DFT results

Task: estimate the r2SCAN result for half-Heusler NiTiSi.
Answer: electron effective mass 0.96 m_0

Q: What does r2SCAN+rVV10 give for C3H9ClN4O7 (P-1)?
A: The electron effective mass is 10.00 m_0.

Q: What does r2SCAN+rVV10 give for CsGeP (P6₃mc)?
A: The electron effective mass is 0.42 m_0.

Q: What does r2SCAN give for AcGdO₃ (Pnma)?
A: The electron effective mass is 0.38 m_0.

Q: What does r2SCAN+rVV10 give for AgNa₂Br₂Cl (I4/mmm)?
A: The electron effective mass is 0.36 m_0.

Q: What does r2SCAN+rVV10 give for Au₃FrSe₂ (P3̄m1)?
A: The electron effective mass is 0.32 m_0.

Q: What does r2SCAN+rVV10 give for Sr2PbS3 (Immm)?
A: The electron effective mass is 0.27 m_0.

Q: What does r2SCAN+rVV10 give for C₁₄H₁₆NiO₂P₂Se₄ (P1̄)?
A: The electron effective mass is 3.30 m_0.

Q: What does r2SCAN give for calcium hexafluoroplumbate (CaPbF₆) (Fm3̄m)?
A: The electron effective mass is 1.10 m_0.

Task: estimate the r2SCAN result for Mo₂TbRbO₈ (P3̄m1).
Answer: electron effective mass 1.60 m_0

Task: estimate the r2SCAN+rVV10 result for CsYGe2Cl8 (P-1).
Answer: electron effective mass 1.20 m_0

Task: estimate the r2SCAN+rVV10 result for hafnium(IV) iodide (HfI₄) (C2/c).
Answer: electron effective mass 2.00 m_0

Task: estimate the r2SCAN+rVV10 result for Zn₂O₂F₄ (C2/m).
Answer: electron effective mass 5.90 m_0

Q: What does r2SCAN+rVV10 give for CsNaPbCl6 (P312)?
A: The electron effective mass is 2.70 m_0.

Q: What does r2SCAN+rVV10 give for CsKOHI (P2₁/m)?
A: The electron effective mass is 0.38 m_0.

Task: estimate the r2SCAN+U+rVV10 result for FeNF₂ (C2/m).
Answer: electron effective mass 13.00 m_0